Calculated properties

amorphous InGaZnO4 with 6.9 OH per nm², F atom (in F4W; bonded to W) of the adsorbed product of the step O-H* + O-WF5* → (O)2WF4* + HF (earlier: WF6 binds at O-H and loses F as HF), coverage 0.86 per nm² by r2SCAN ΔSCF on r2SCAN+rVV10 geometries (remark: not checked against measurements; one small patch, and a learned potential made the glass; the surface is metastable, as it has a lower form; the product may have lower forms) => initial-state term of ΔE_B(F 1s) relative to F attached to W in WF6 gas -1.62 eV